Computed values

harmonic transition-state theory on RPBE//rev-vdW-DF2 predicts that the reaction MoO(Cp)* → Mo(Cp)* + O* on Mo(110) (remark: the barrier may be too low, as DFT didn't follow the whole path) has a log10 of the forward rate constant in s⁻¹ at 200 °C of 5.5, a log10 of the forward rate constant in s⁻¹ at 300 °C of 6.7, a log10 of the forward rate constant in s⁻¹ at 400 °C of 7.6 and a log10 of the reverse rate constant in s⁻¹ at 300 °C, per site at unit coverages of 5.9.
transition-state theory on optB88-vdW//r2SCAN+rVV10 predicts that the reaction O-H* + Ru(EtCp)(dmpd) → O-Ru(EtCp)* + Hdmpd (Ru(EtCp)(dmpd) = (2,4-dimethylpentadienyl)(ethylcyclopentadienyl)ruthenium) at a full inhibitor layer of acetic acid (bound by AcOH + OH* → C2H3O2* + H2O; 3.4 per nm²) on amorphous SiO₂ film surface with an areal OH density of 4.1/nm² (1.45 nm² cell, gas at 10 Pa) (remark: not checked against measurements; crowded by its periodic images; from a constrained structure, not a true saddle; one patch of a glass that a learned potential made; the slab has a lower form; with estimated vibrations) has an Arrhenius activation energy referenced to the adsorbed state at 250 °C of 1.62 eV and a log k (base 10, k in s⁻¹) for the surface reaction from the adsorbed state at 250 °C of -2.2.
HSE06 + transition-state theory with a kT/h prefactor gives an unsaturated bond on a Ga atom bonded to three N atoms, close to the interface of SiO₂ on the polar faces of GaN (0.7 Å into the GaN from interface 1, the Ga face, (0001), of GaN against SiO2, total charge +1, reaction: Ga-H + H on an anion → bare Ga + H2) (remark: one path at one site in one model; not checked against measurements) a log10 of the forward rate constant (s⁻¹) from the ZPE-corrected barrier at 125 °C of 8.8 and a log10 of the forward rate constant (s⁻¹) from the ZPE-corrected barrier at 400 °C of 10.7.
one-shot HSE06 on r2SCAN+rVV10 orbitals and geometries gives free-standing rs-MgO(110) (bulk space group Fm-3m, thickness of 10 cation layers) (at +2% biaxial strain, bare) (remark: not checked against measurements; the k-mesh can miss a band edge) an ionization energy averaged over both surfaces of 5.81 eV, an electron affinity averaged over both surfaces of 2.19 eV and a calculated electronic band gap (counting any surface states) of 3.6 eV.
transition-state theory on ωB97M(2)//ωB97M-V predicts that the gas-phase reaction Mo(NtBu)2(NMe2)2 + SiH4 → Mo(NtBu)2H(NMe2) + SiH3(NMe2) (remark: not checked against measurements; a lower saddle may have been missed) has a log10(k_obs/s⁻¹) under pseudo-first-order conditions, 100 Pa co-reactant, 200 °C of -3.6, a log10(k_obs/s⁻¹) under pseudo-first-order conditions, 100 Pa co-reactant, 300 °C of -2.8 and a log10(k_obs/s⁻¹) under pseudo-first-order conditions, 100 Pa co-reactant, 400 °C of -2.2.
rev-vdW-DF2 predicts that an ordered monolayer of the alkyne C14H26 (Si-H* + R-C≡CH → Si-CH=CHR*, R = dodecyl) on (111)-oriented silicon passivated with one hydrogen atom on each topmost atom (3.91 molecules per nm², 2 per cell) has a count of tail torsion angles in the gauche state of 0 per cell, a mean count of surface attachment bonds of 1 per molecule and a mean C_ads–Si_surf bond length of 1.87 Å.
ωB97X-D3(BJ) gives gaseous FeCpCl(CO)⁻ (quartet, anion of: carbonylchloro(cyclopentadienyl)iron) (remark: a ground state's spin is unsure) a zero-point energy correction of 2.478 eV.
r²SCAN predicts that a substitutional iron atom (FeW) in W (remark: the same calculation in PBEsol missed its lab check) has a relaxation volume ΔV_rel of -3.0 Å^3, a biaxial strain coefficient of the formation energy, (110) plane, tensile strain positive of 72 meV/% and a ∂E_form/∂ε for [100] uniaxial loading with free lateral relaxation, tensile strain positive of 28 meV/%.
LDA gives α-PbO2-type TiO2 with 4 Ta for Ti and 1 Ti vacancy in 16 formula units (lowest arrangement found, stress-free) (remark: the same calculation in r2SCAN+rVV10 missed its lab check; the rutile cell can't hold a distortion that may lower it; these methods wrongly put other TiO2 phases below rutile; the α-PbO2-type cell's phonons weren't tested) a total-energy difference (this phase minus rutile) of -13.3 meV per formula unit.
r2SCAN with semicore states gives an O atom (bonded to 3 Ga at 1.85 to 1.89 Å) in amorphous oxide with a metal composition of In:Ga:Zn = 1:4:1 (defect-free, quenched sample 1) (remark: such values missed their lab check; a learned potential made the glass) a ¹⁷O C_Q of 4.95 MHz.
r2SCAN+rVV10 gives the reaction MoO2Cl* + H2 → (MoO2Cl·H2)* (with its H-H bond parted) on amorphous MoO3 with 4.1 OH per nm² (a model of molybdenum's native oxide), carrying the product of O-H* + MoO2Cl2 → O-MoO2Cl* + HCl (1.46 nm² cell) (remark: a structure isn't fully relaxed; one patch of a glass that a learned potential made; the precursor's own reaction is doubtful) a H-O distance at the transition state (a bond that the reaction forms, shorter of two) of 1.28 Å, a H-O distance at the transition state (a bond that the reaction forms, longer of two) of 1.33 Å, a H-H distance at the transition state, for a bond that the reaction breaks of 1.03 Å and a lower bound on the imaginary frequency of the transition state of 1822 1/cm.
PBEsol gives hexagonal Si₃N₄ (space group P6₃/m, No. 176) (β-Si3N4-type structure, in shear on (01-10) along [0001], other stresses relaxed) a true shear stress τ at γ = 1.4% of 1.35 GPa, a true shear stress τ at γ = 3.5% of 3.36 GPa, a true shear stress τ at γ = 7% of 6.62 GPa, a true shear stress τ at γ = 10.5% of 9.70 GPa, a true shear stress τ at γ = 14% of 12.6 GPa and a true shear stress τ at γ = 17.5% of 15.2 GPa.
r2SCAN+rVV10 predicts that one H2O molecule in porous methylated silica glass (SiCOH) containing two CH3 groups per three Si (modeled by Si₂₇C₁₈O₄₅H₅₄) (at one cell's bottleneck, centred 2.9 Å from the nearest atom of the undisturbed glass, closest contact H to O 2.08 Å) (remark: the glass is a bond-switching model; a lower path may be missing) has a diffusion jump length λ of 6.3 Å, a max net atomic shift over the hop (glass atoms only) of 0.1 Å, a saddle-point energy of that single hop relative to its higher-energy endpoint (lower-precision settings) of 0.08 eV and a single-hop migration barrier from the deeper site (coarser settings) of 0.19 eV.
r2SCAN ΔSCF gives an In atom (with a share of the trapped electrons; neighbours O at 2.06 and 2.15 Å; H at 1.89 Å; nearest metal In at 2.76 Å; 1.55 Å from the defect) at an O vacancy holding one H (charge -1; as H on metal; the missing O was bonded to 2 In and 2 Zn; nearest metals In at 1.5 Å, In at 2.1 Å, Zn at 2.5 Å, Zn at 2.6 Å and Ga at 3.9 Å) in low-density amorphous InGaZnO₄ (5.24 g/cm³) (remark: not checked against measurements; a learned potential made the glass; metals trap two of the electrons, and in HSE06 such forms are almost never as stable as charge +1; without the cell's charged background, about 0.2 eV higher per unit of positive charge) an In 3d core-level binding energy shift relative to the In average in the defect-free film of 0.39 eV.
r²SCAN gives an arsenic–gallium divacancy (VAs–VGa) in CuAu-I ordered In₀.₅Ga₀.₅As (In and Ga in alternate (001) planes (the real alloy is mostly random), charge 0) a mean Bader charge per atom for 2 As atoms lying 2.8 Å from the defect center of -0.55 e, a Bader charge of one As atom 3.0 Å from the defect center of -0.54 e, a mean Bader charge per atom for 2 In atoms lying 3.7 Å from the defect center of 0.66 e, a Bader charge of one Ga atom 3.8 Å from the defect center of 0.61 e, a Bader charge of one In atom 4.2 Å from the defect center of 0.68 e and a mean Bader charge per atom for 3 In atoms lying 4.3 Å from the defect center of 0.68 e.
PBEsol gives a single Co adatom on a single pseudomorphic layer of Ru on Ta(110) (remark: functionals disagree on its spin; the clean slab's structure differs between functionals; the added element's arrangement is assumed) a nearest-neighbour distance to Ru at the saddle point for the most facile hop of 2.25 Å, a height h at the TS of the most favorable hop, above the top atom of the clean surface of 0.06 Å, a Bader charge in the transition state (TS) of the easiest hop of -0.32 e and an abs(ms) of the adatom from Hirshfeld partitioning, saddle point of the lowest-barrier hop of 0.00 μ_B.
LDA predicts that Gd:ZrO₂ in the antipolar Pbca phase, 6.25 cation% Gd, with compensating V_O on 1.56% of O sites (clamped to the polar phase's (111) plane at -2% biaxial strain, in its own lowest orientation, one quasi-random Zr30Gd2O63 cell) (remark: not checked against measurements; 4f levels left out) has a calculated electronic band gap (counting any defect levels) of 3.2 eV.
HSE06 + one-dimensional multiphonon theory gives Zr on La's site in hexagonal La2O3 (space group P-3m1) (net spin 0 μB at charge +1 and 1 μB at charge 0, in a metastable form at charge +1) (remark: from an extrapolated curve; near or past the s-wave limit, so it only shows fast capture; such values missed their lab check badly, and real capture can be far faster) a σn (direct multiphonon, 300 K, q = +1) of 3.3e-14 cm², a σn (direct multiphonon, 150 K, q = +1) of 3e-14 cm², a σn (direct multiphonon, 450 K, q = +1) of 3.4e-14 cm², an electron trapping coefficient at 300 K via direct multiphonon emission, trap charge state +1 prior to capture of 3.8e-07 cm³/s and a thermal activation energy of σn near 300 K, electron capture at q = +1 of 0.00 eV.
rev-vdW-DF2 gives CH3 adsorbed on N-terminated ε-TaN(10-11) (remark: this method missed its lab check on binding energies) a harmonic Gibbs free energy of adsorption at 10 Pa and 200 °C of -1.57 eV, a harmonic Gibbs free energy of adsorption at 10 Pa and 300 °C of -1.34 eV and a harmonic Gibbs free energy of adsorption at 10 Pa and 400 °C of -1.11 eV.
RPBE//r2SCAN+rVV10 predicts that the etch step (*Ge)(*GeH)2GeH + H2(g) → (*Ge)(*GeH)GeH2 + *GeH2 (H2 breaking the Ge-Ge chain bond) on Ge(110) with a single hydrogen atom chemisorbed on each first-layer germanium atom (1.36 nm² cell) (remark: not checked against measurements) has an E_ads = E(surface + reactant) − E(surface) − E(reactant) of 0.01 eV and an energy of the product state with respect to the non-interacting reactants of 1.27 eV.
r²SCAN predicts that Hᵢ diffusion in tetragonal iridium oxide (IrO₂) (space group P4₂/mnm, No. 136) (remark: not checked against measurements) has a 3D migration energy barrier Em without zero-point correction of 1.77 eV and a zero-point-corrected energy barrier to three-dimensional migration of 1.69 eV.
optB88-vdW//rev-vdW-DF2 gives the reaction 3 Ir(CH2CHCH2)3(g) + 5 SiH4(g) → Ir3Si5(s) + 9 CH3CHCH2(g) + 11/2 H2(g) (remark: this method missed its lab check, putting depositions too far uphill) a reaction energy (electronic) of -12.03 eV, a free energy change of the reaction at 200 °C, 1 bar of each gas of -16.58 eV, a free energy change of the reaction at 300 °C, 1 bar of each gas of -17.59 eV and a free energy change of the reaction at 400 °C, 1 bar of each gas of -18.61 eV.
HISS gives an O-vacancy center (2 adjacent O exchanged for 2 N) near the interface in model 2 of the all-amorphous SiO₂-on-InGaZnO₄ heterostructure (0.5 Å into the amorphous InGaZnO4 from interface 2) (remark: one site in one model; a metastable level in HSE06; the glass itself may hold the carrier; the defect moves or rebonds away from this site; includes a wider rearrangement of the stack; the same calculation in HSE06 missed its lab check) a -1/-2 trap level above the valence band edge of amorphous InGaZnO₄ of 2.62 eV.
r2SCAN ΔSCF on HSE06 geometries gives a Hf atom (bonded to 6 O at 1.91 to 2.19 Å; 1.7 Å into the monoclinic HfO2 from the interface) in a stack of monoclinic HfO₂(001) slab supported on non-crystalline SiO₂ (remark: atoms' shifts narrowly missed their lab check; one small model of the interface; the frozen core made Hf's shifts 21% too large in test molecules) a Hf 4f core-level shift (CLS) referenced to the mean binding energy within the m-HfO₂ layer of -0.33 eV.
r2SCAN+rVV10 predicts that the reaction O-H* + SiHCl3 → O-SiHCl2* + HCl on amorphous Al₂O₃ film surface with an areal OH density of 7.2/nm² (1.11 nm² cell) (remark: one patch of a glass that a learned potential made; other bonds change too; the slab has a lower form) has a dTS(H–Cl) of the bond formed in the reaction of 2.01 Å, a dTS(Si–O) of the bond formed in the reaction of 1.70 Å, a dTS(O–H) of the bond cleaved in the reaction of 1.01 Å, a dTS(Si–Cl) of the bond cleaved in the reaction of 2.62 Å, a lower bound on the imaginary frequency of the transition state of 123 1/cm and a zero-point energy difference between the transition state and the separated reactants of 0.06 eV.
PBEsol predicts that Rh(111)/Ru(0001) (coherent interface, interfacial solute: O) (one solute atom per 0.75 nm², matched at 1:1 surface cells, rotated by 0°, Ru strained by -0.6% and -0.6%) (remark: the same calculation in r2SCAN missed its lab check; an idealized interface, with no sites tried inside the Ru; the conductor would break within itself first) has a Rice-Wang strengthening energy per solute atom (positive = strengthening, negative = embrittling), solute remaining on the Ru surface of -4.16 eV.
r2SCAN+rVV10 predicts that Ca:Hf₀.₅Zr₀.₅O₂ in the antipolar Pbca phase, 3.12 cation% Ca, with compensating V_O on 1.56% of O sites (clamped to the polar phase's (111) plane at -2% biaxial strain, in its own lowest orientation, one quasi-random Zr16Hf15CaO63 cell) has an average effective coordination number of Ca of 5.9, a mean interatomic distance from Ca to its bonded neighbors of 2.283 Å, an average effective coordination number of Hf of 6.7, a mean interatomic distance from Hf to its bonded neighbors of 2.115 Å, an average effective coordination number of Zr of 6.7 and a mean interatomic distance from Zr to its bonded neighbors of 2.135 Å.
ωB97M-V//PBE0-D3(BJ) gives the gas-phase reaction BiH2(vinyl) → BiH + C2H4 (remark: not checked against measurements; spin-orbit coupling is treated only roughly) a molar enthalpy of reaction, Δ_rH_m, at 298 K of -24.6 kJ mol⁻¹, a reaction Gibbs free energy at 298 K and 1 bar of -60 kJ mol⁻¹, a reaction Gibbs free energy at 500 K and 1 bar of -84 kJ mol⁻¹ and a reaction Gibbs free energy at 700 K and 1 bar of -107 kJ mol⁻¹.
r2SCAN+rVV10 gives Fe single atom on free-standing 1L h-BN with a four-atom vacancy cluster (one N plus three neighbours) terminated by 6 H, one per rim atom (where it lands) (remark: this method missed its lab check) a distance from the sheet's mid-plane of 1.94 Å.
ωB97M-V/C-PCM//B3LYP-D4 predicts that the aqueous cleavage of the Si-N bond of Si(OH)3-NHSiF3 (a cluster model of silicon nitride) by OH⁻ (3 further explicit waters, etchant at 1 mol/L, associative path) (remark: this method missed its lab check; a lower path may exist; ωB97M-V's Si-N barriers are far below those from measured etch rates) has an activation free energy at 25 °C (largest rise from the reactants or any earlier minimum) of 83.5 kJ mol⁻¹ and a log10 k (Eyring, per bond, k in s⁻¹, 25 °C, 1 M etchant) of -1.8.
scalar-relativistic r2SCAN gives a pair of neutral Ne and Co atoms in vacuum (lowest electronic state found) a highest occupied one-electron energy level at an internuclear separation of 0.15 Å of -7.32 eV, a highest occupied one-electron energy level at an internuclear separation of 0.2 Å of -7.32 eV, a highest occupied one-electron energy level at an internuclear separation of 0.25 Å of -6.69 eV, a highest occupied one-electron energy level at an internuclear separation of 0.3 Å of -5.90 eV, a highest occupied one-electron energy level at an internuclear separation of 0.35 Å of -5.61 eV and a highest occupied one-electron energy level at an internuclear separation of 0.4 Å of -5.85 eV.
harmonic transition-state theory on r2SCAN+rVV10//rev-vdW-DF2 gives the reaction Ru(PhEt)(chd)* → Ru(cyclo[C(CHCH3)CHCHCHCHCH])(chd)* + H* on Ru(0001) precovered with 7.5 O per nm² (1.59 nm² cell, PhEt: ethylbenzene, chd: 1,3-cyclohexadiene) (remark: the same calculation in rev-vdW-DF2 missed its lab check on clean surfaces' barriers; any barrier to entering the layer is left out; may be too fast, as any rise to the separated fragments isn't counted) a log10 of the reactive sticking coefficient at 300 °C, neglecting site blocking by the layer of 0.0.